First-principles data

Formula & System & Theory & Remark & Result \\
\hline
Si(CH₃)₂(OC(CH₃)(CHC(CH₃)(O)))(ads) on Ir(111) & - & rev-vdW-DF2 & - & nearest surface Ir distance from adsorbate O 2.13 Å; nearest surface Ir distance from adsorbate C 2.15 Å; nearest surface Ir distance from adsorbate Si 2.38 Å; longest intra-adsorbate C-C bond length 1.54 Å; longest C-O bond length in the adsorbate 1.41 Å; oxygen–silicon bond length in the adsorbate 1.71 Å \\
bare Ru(0001) & reaction Ru(EtCp)(dmpd) → C14H19Ru* + H* (by C-H scission; Ru(EtCp)(dmpd) = (2,4-dimethylpentadienyl)(ethylcyclopentadienyl)ruthenium) at a full inhibitor layer of pyridine (bound by pyridine → pyridine*; 2.5 per nm²), less one molecule per cell,, 1.57 nm² cell, gas at 10 Pa & transition-state theory on r2SCAN+rVV10 & not checked against measurements; an unconfirmed saddle; with estimated vibrations & k_B T² d ln k/dT for the reaction from the adsorbed state at 250 °C 0.24 eV; log10 of the prefactor of the reaction from the adsorbed state in s⁻¹ at 250 °C 13.1; log10 of the first-order rate constant for reaction of the adsorbed species, in s⁻¹, at 250 °C 10.8; log10 of the reverse rate constant in s⁻¹ at 250 °C 5.9; log10 of the reactive sticking probability at 250 °C 0.0 \\